cubic ZnAg₂Mg (Fm3̄m, cubic), (110) slab, 4.5 Å film
functional: GGA-PBEsol
remark: doubtful
density of states within about 0.2 eV of the Fermi energy: 0.485 states/eV per atom

hexagonal InRuLa (P6̄2m, hexagonal), (101̄0) slab, 6.4 Å film
functional: r2SCAN+SOC
density of states within about 0.2 eV of the Fermi energy: 0.419 states/eV per atom